| crystal | space group | functional | bulk modulus B0 [GPa] |
|---|---|---|---|
| AlReSi | I4mm | r2SCAN meta-GGA | 224 |
| AlAs2Ga3Sb2 | P-4m2 | r2SCAN+rVV10 | 65 |
| HNSn2Sr6 | Fm-3m | r2SCAN meta-GGA | 36 |
| Li5Ni2Si2 | P-3m1 | r2SCAN meta-GGA | 49 |
| CaPbSe3Sr | I4mm | r2SCAN+rVV10 | 50 |
| MoNNb | P4/nmm | r2SCAN meta-GGA | 304 |
| Bi2CdS2Se2 | R-3m | r2SCAN+D4 | 37 |
| Bi2Hf4Ir5RhSb4Ti2 | P-4m2 | r2SCAN meta-GGA | 159 |